{"compound": "bare W(110) slab", "system": "reaction SiH3(NSi2H6) → SiH2(NSi2H6)* + H* at a full inhibitor layer of (dimethylamino)trimethylsilane (bound by SiMe3(NMe2) → SiC5H14N* + ½ H2; 2.0 per nm²), surface cell area 1.48 nm²", "method": "r2SCAN+rVV10", "remark": "the inhibitors move aside, over an unknown barrier", "transition-state Bader charge of the reacting W atom [e]": 0.22, "transition-state Bader charge of the reacting Si atom [e]": 1.50, "transition-state Bader charge of the reacting H atom [e]": -0.45}